Calculated properties

Within PBEsol+D3, Al incorporated on the Si sublattice (AlSi) (6-fold site) in GeN$_8$Si$_3$Sn$_2$ (space group C2/m, monoclinic) (substitution level 1/6) (remark: doubtful: it includes the strain energy of another functional's geometry) is found to have a ΔE$_{sub}$ of 0.23 eV.